Computed values

compound, space group, system, method, remark, total spin magnetic moment of the cell [μB], maximum local spin moment [μB]
monoclinic Ca5VO6, No. 12, "neutral calcium vacancy (Vac_Ca) (site 2 of 3), calculated in a cell of 36 atoms", r2SCAN, not the ground state, 7, 2.409
orthorhombic BaCaZnSe3, No. 63, "neutral calcium vacancy (V_Ca), calculated in a cell of 36 atoms", r2SCAN, "doubtful: the moment doesn't fit the electron count, so bands are partly filled on this k-mesh", 1.752, 0.177
triclinic In3GaAs3Sb, No. 1, "neutral arsenic self-interstitial (As_i), calculated in a cell of 32 atoms", PBEsol, -, 1, 0.179
Bi2Si3O9, P63/m, "Ir substituting for Si, 1 in 6", PBEsol, -, 1, 0.394
Ba2LaTaO6, C2/m, "Mo substituting for Ta, 1 in 4", r2SCAN+D3(BJ)-ATM, -, 1, 0.573
Ba4IrO6, R-3c, "Pt substituting for Ir, 1 in 4", r2SCAN, -, 3, 0.521
tetragonal In3AlP4, No. 121, "neutral indium vacancy (V_In) (site 2 of 2), calculated in a cell of 32 atoms", HSE06, doubtful, 0.500, 0.061
rock-salt PbS, -, "substitutional antimony impurity at the sulfur site (Sb_S), 12.5% Sb doping", B3PW91, doubtful, 0.000, 0.000
O1-NiO2, No. 164, "substitutional ruthenium impurity at the nickel site (Ru_Ni), site fraction 1/9", LAK, -, 2, 1.700
orthorhombic CdZn3S3Se, No. 25, "substitutional arsenic impurity at the selenium site (As_Se), site fraction 1/4", HSE06, doubtful, 0.000, 0.000
rhombohedral Mn2FeTaO6, No. 146, "neutral iron vacancy (V_Fe), calculated in a cell of 40 atoms", MS-B86bl, -, 16, 4.469
rhombohedral In2CrAlO6, No. 146, "substitutional fluorine impurity at the oxygen site (F_O) (site 2 of 2), 16.7% F doping", r2SCAN, -, 3.985, 3.196